Q: What does r²SCAN+D3(BJ) give for monoclinic Au2Cl3F in C2, #5 (remark: doubtful: the cell and its end members may not have kept one structure)?
A: The formation energy referenced to the Cmce phases of AuF2 and AuCl2 is -28.29 meV atom⁻¹.